{"formula": "AgCoRhF6", "sg": "P312", "xc": "rSCAN", "largest spin moment on one atom [μB]": 2.679}
{"formula": "CoCrRhSe4", "sg": "Cm", "case": "120° spiral spin structure", "xc": "HSE06", "largest spin moment on one atom [μB]": 2.995}
{"formula": "MgMn4Se2Te3", "sg": "I-4m2", "xc": "GGA-PBEsol", "largest spin moment on one atom [μB]": 4.285}
{"formula": "Sr2NiSO6", "sg": "I4/m", "xc": "r²SCAN+rVV10", "largest spin moment on one atom [μB]": 1.711}